{"formula": "substitutional Zn on an Hf site near the amorphous HfO2/amorphous InGa3Zn2O8 interface", "case": "5.6 Å deep in the a-HfO2 layer measured from interface 2, bonded to 7 O", "xc": "HISS", "remark": "one site in one model; a metastable level in HSE06; involves a charge at which the stack's own anions bond to each other; not converged with the cell's size; the same calculation in HSE06 missed its lab check", "transition level above valence band of amorphous InGa3Zn2O8 (+2/+1) [eV]": 1.90}
{"formula": "magnesium oxide", "case": "Mg-site Nb, charge +3, atom: O with 1 Nb at 1.99 Å and 5 Mg at 2.18 to 2.29 Å, 2.0 Å from the defect", "xc": "r2SCAN", "Bader charge of O (ground state) [e]": -1.48, "change in the Bader charge of O (from the perfect crystal) [e]": 0.19}